- manganese disulphide in P6$_{3}$mc, ultrathin sheet, 2L: r2SCAN+rVV10 ionization energy 5.98 eV
- Nd$_{2}$Be$_{2}$SiO$_{7}$(100) surface in P$\bar{4}$2$_{1}$m, 3.7-Å-thick slab: HISS ionization energy 7.20 eV
- Ca3HfZr2N6 in C2/m, (100) surface, 7.0 Å film: HSEsol ionization energy 3.79 eV
- ScSeS(100) surface in P$\bar{1}$, 7.4-Å-thick slab: hybrid DFT (HSE06) ionization energy 4.96 eV
- AlGa$_{4}$N$_{2}$P$_{3}$(11$\bar{2}$0) surface in R3m, 7.2-Å-thick slab: DFT (PBEsol) ionization energy 5.44 eV
- MoWS$_{4}$ in Cmm2, ultrathin sheet, 2L: HSE06+D3(BJ) ionization energy 5.85 eV
- Ag$_{2}$BeI$_{4}$(101) surface in I$\bar{4}$2m, 16.7-Å-thick slab: hybrid DFT (HSE06) ionization energy 6.76 eV
- CdAg$_{2}$SiS$_{4}$(100) surface in I$\bar{4}$2m, 13.8-Å-thick slab: SCAN+rVV10 ionization energy 6.29 eV